Calculated properties

Q: What does DFT-PBEsol give for the Sc-Zr-Ti-Co compound Sc4ZrTi3Co8 (Pm-3m) (remark: doubtful)?
A: The electronic density of states near the Fermi level (within about 0.4 eV) is 0.864 states/eV per atom, the spin polarisation in the vicinity of the Fermi level is 4.05 % and the largest local magnetic moment (spin contribution) is 0.392 μ_B.

Q: What does DFT-PBEsol give for an iridium-for-magnesium substitution in wurtzite MgSe (Ir doping level: 6.25%)?
A: The net μ_spin per cell is 3 μ_B and the largest local magnetic moment (spin contribution) is 1.486 μ_B.

Q: What does PET-OMat-S (machine-learned potential) give for the (100) surface plane of titanium boride (Ti3B4) (Immm) (4.5 Å thick film)?
A: The surface formation energy is 3.4 J m-2.

Task: estimate the HSE12 result for the (100) surface plane of W-Ru compound WRu3 (I4/mmm) (5.7 Å thick film) (remark: doubtful: it includes the strain energy of another functional's geometry).
Answer: surface formation energy 3.6 J m-2

Q: What does PET-OMat-S+D3(BJ) (machine-learned potential) give for Ga2Ge2TeS (P2/m) (remark: doubtful: the cell and its end members may not have kept one structure)?
A: The ΔE_mix vs. R-3m GaGeTe and R-3m GaGeS is -1.852 meV/atom.

Task: estimate the DD-r²SCANH result for Sc substituting for Y in YLuO3 (R-3) (1 in 6).
Answer: theoretical max. energy gap near EF 7.123 eV and theoretical highest occupied to lowest unoccupied eigenvalue gap 7.123 eV

Task: estimate the r²SCAN+rVV10 result for RbFeO6I (P312).
Answer: largest local magnetic moment (spin contribution) 1.730 μ_B

Task: estimate the DFT-PBEsol result for Mn2CrGeN (I4/mcm) (remark: doubtful; without LO-TO splitting).
Answer: highest phonon wavenumber at q = 0 (without LO–TO splitting) 678 1/cm

Q: What does hybrid DFT (HSE06) give for TiAuCu2 (Fm-3m) (remark: doubtful: it includes the strain energy of another functional's geometry)?
A: The heat of formation is -0.1 eV/atom.

Q: What does DFT-PBEsol give for a neutral barium vacancy in Ba-Pt-In compound BaPt4In (F-43m) (24-atom host supercell)?
A: The electronic density of states near the Fermi level (within about 0.4 eV) is 0.619 states/eV per atom.

Task: estimate the sX-LDA result for LaSeS (Cm).
Answer: theoretical E_gap 1.8 eV

Task: estimate the DSH result for a neutral phosphorus vacancy (site 5 of 8) in indium gallium aluminum phosphide (In3Ga3Al2P8) (Pm) (32-atom host supercell) (remark: doubtful).
Answer: net μ_spin per cell 0.500 μ_B and largest local magnetic moment (spin contribution) 0.048 μ_B

Q: What does DFT (LDA) give for the Nb-Mo-Ni compound Nb2MoNi (P4/mmm) (remark: doubtful: it includes the strain energy of another functional's geometry)?
A: The heat of formation is -0.1 eV/atom.

Q: What does DFT-PBEsol give for yttrium scandium nitride (Y5ScN6) (C2/m)?
A: The cell volume per atom is 14 A^3/atom.

Task: estimate the DFT (LDA) result for the (101) surface plane of gold gallium selenide (AuGaSe2) (P4_2/m) (8.8 Å thick film) (remark: doubtful: it includes the strain energy of another functional's geometry).
Answer: surface formation energy 0.3 J m-2

Q: What does PBEsol+DMFT give for P substituting for S in Ti2N2S (P63/mmc) (1 in 6)?
A: The largest screened d-shell local moment in the paramagnetic phase is 0.021 μ_B and the largest unscreened (instantaneous) d-shell local moment is 1.359 μ_B.

Task: estimate the DFT (r2SCAN) result for the Y-Pt-Ag compound YPtAg2 (I4/mmm).
Answer: lattice parameter a 4.048 Å, lattice parameter c 9.201 Å, calculated density 11.01 g/cm3, average nearest-neighbor distance 2.862 Å and minimum distance between any two atoms 2.862 Å

Task: estimate the DFT-PBEsol result for a neutral magnesium vacancy in MgCd3STe3 (R3m) (32-atom host supercell).
Answer: theoretical max. energy gap near EF 0.424 eV and theoretical highest occupied to lowest unoccupied eigenvalue gap 0.000 eV

Task: estimate the DFT-PBEsol result for a Rb2In2As2O(010) slab (C2/m) (8.6 Å thick film).
Answer: EA 3.3 eV

Task: estimate the BEEF-vdW result for 1T-VS2 (P-3m1).
Answer: electronic density of states near the Fermi level (within about 0.4 eV) 0.631 states/eV per atom, spin polarisation in the vicinity of the Fermi level 18.54 % and largest local magnetic moment (spin contribution) 0.707 μ_B

Q: What does DFT-PBEsol give for Cs6RbKAu4P4 (Cm)?
A: The longitudinal wave speed cL in a polycrystal is 2.222 km/s, the polycrystalline transverse sound velocity is 1.090 km/s and the Debye temperature ΘD from the average sound velocity is 114.4 K.

Task: estimate the DFT-PBEsol result for Sc4CS3 (Cmmm).
Answer: electronic density of states near the Fermi level (within about 0.4 eV) 0.317 states/eV per atom

Task: estimate the DFT-PBEsol result for the (11-20) surface of Fe3Ga2 (R-3m) (4.0 Å film).
Answer: average nearest-neighbor distance 2.394 Å, slab thickness d between the centres of the outermost atoms 2.758 Å and minimum distance between any two atoms 2.349 Å

Task: estimate the DFT (LDA) result for a PbSnSSe(11-20) slab (R3m) (10.5 Å thick film) (remark: doubtful: the cells may differ in a second way, such as a distortion that only some of them made, so their differences needn't come from the stated change).
Answer: EA 4.0 eV